| Compound | Space group | Method | Remark | Magnetic moment [Bohr magnetons per atom] |
|---|---|---|---|---|
| Cd4F7NO3 | Cm | HSE06+D3 | - | 0.0 |
| RaAg2SnS4 | P3121 | r²SCAN | - | 0.0 |
| BaCu3KO6 | Immm | r²SCAN+U | - | 0.0 |
| Ag2TiSbSe4 | Imma | r²SCAN+rVV10 | the magnetic order is undecided | 0.1 |
| Ag3NaO24Ru2S6 | P-1 | r²SCAN+U | - | 0.0 |
| Au4Pd3Pt5 | P-1 | GGA-PBEsol | - | 0.0 |
| CuCrO4 (copper(II) chromate) | P2_1/m | r²SCAN+U+rVV10 | - | 0.0 |
| B6Ga3Ni20 | Fm-3m | r²SCAN | - | 0.0 |
| Al2CaO6Si | P2_1/c | r²SCAN | - | 0.0 |
| AlB4GaMo4 | P2/c | r²SCAN | - | 0.0 |
| Cr3GaO6 | R3 | HSE06 | - | 0.3 |
| BaPt4Th | F-43m | r²SCAN | - | 0.0 |
| Ta4Ag3Al4C2 | Pm | r²SCAN | - | 0.0 |
| O12V5 | Pmmn | r²SCAN | the magnetic order is undecided | 0.1 |
| BiCdIO2 | Cmcm | r²SCAN | - | 0.0 |
| HNTh | R-3m | r²SCANh | - | 0.0 |